Simulation summary

## CaF2-type NiSi₂, (110) in-plane biaxial strain of -0.8%
DFT-LDA results
crystallographic density Dx: 5.022 g/cc
mean nearest-neighbor separation: 2.304 Å
shortest center-to-vertex distance in the Si coordination polyhedron: 2.304 Å
maximum first-shell Si–neighbour separation r_max: 2.317 Å
experiment: unstrained NiSi2 (Fm-3m): density = 4.83 g/cm³

## hexagonal gallium arsenide (GaAs) (P6₃/mmc)
GGA-PBEsol results
crystallographic density Dx: 6.323 g/cc
mean nearest-neighbor separation: 2.669 Å
unit-cell edge length a: 3.713 Å
unit cell dimension c: 6.362 Å
shortest Ga nearest-neighbor distance: 2.669 Å
experiment: GaAs (F-43m): density = 5.32 g/cm³ (semi-insulating)

## tetragonal sodium copper oxide (NaCuO) (P4/mmm)
GGA-PBEsol results
crystallographic density Dx: 4.051 g/cc
mean nearest-neighbor separation: 2.003 Å
unit-cell edge length a: 3.422 Å
average nearest-neighbor distance at the 2-coordinate Na site: 2.420 Å

## cubic Ru₃Pt intermetallic (Pm3̄m)
GGA-PBEsol results
crystallographic density Dx: 15.10 g/cc
mean nearest-neighbor separation: 2.686 Å
unit-cell edge length a: 3.798 Å
average nearest-neighbor distance at the 12-coordinate Ru site: 2.686 Å

## SnMoSSe3 (P3m1)
rVV10 results
crystallographic density Dx: 5.766 g/cc
mean nearest-neighbor separation: 2.654 Å
unit-cell edge length a: 3.535 Å
unit cell dimension c: 12.87 Å
average nearest-neighbor distance at the 6-coordinate Sn site: 2.759 Å

## trigonal B₃NPAs (P3m1)
DFT-LDA results
crystallographic density Dx: 4.130 g/cc
mean nearest-neighbor separation: 1.790 Å
unit-cell edge length a: 3.066 Å
unit cell dimension c: 7.521 Å
avg. 1NN shell distance (B site): 1.872 Å

## cubic chromium telluride (CrTe₂) (Pa3̄)
rev-vdW-DF2 results
crystallographic density Dx: 7.164 g/cc
mean nearest-neighbor separation: 2.711 Å
unit-cell edge length a: 6.579 Å
shortest Cr nearest-neighbor distance: 2.711 Å

## hexagonal AlBP₂ (P6̄m2)
PBE+D3(BJ) results
crystallographic density Dx: 2.123 g/cc
mean nearest-neighbor separation: 2.094 Å
unit-cell edge length a: 3.626 Å
unit cell dimension c: 6.852 Å
average nearest-neighbor distance at the 3-coordinate P site: 2.094 Å